Simulation summary

HSE06-D3//r2SCAN+rVV10 gives In(acac)3 adsorbed on bare bixbyite In2O3(111) (coverage 0.56 per nm², intact) (remark: not checked against measurements; partly dissociated, with a bond stretched by over 18%) a binding energy to the surface (negative if bound) of -3.33 eV.
rev-vdW-DF2//r2SCAN+rVV10 gives CO on a-Al₂O₃ with 7.2 F per nm² (coverage 0.90 × 10¹⁴ cm⁻², molecular state) (remark: not checked against measurements; one small patch, and a learned potential made the glass; the surface is metastable, as it has a lower form) a binding energy to the surface (negative if bound) of -0.56 eV.